α-TeO₂, Fᵢ, with the pure elements as reservoirs by HSE06 (remark: a lower state may be missing; not checked against measurements) => formation energy with the Fermi level at midgap -1.21 eV, equilibrium charge state for a mid-gap Fermi level -1 e, formation energy at the VBM for charge state +1 -1.91 eV, formation energy at the VBM for charge state -1 0.89 eV
hexagonal Mg [P6₃/mmc, no. 194], slip by 1/3[21̄1̄0] on the (0001) plane by PBEsol on r²SCAN geometries (remark: not checked against measurements) => unstable stacking energy, atoms relaxed laterally as well as along the fault normal 95.1 mJ/m²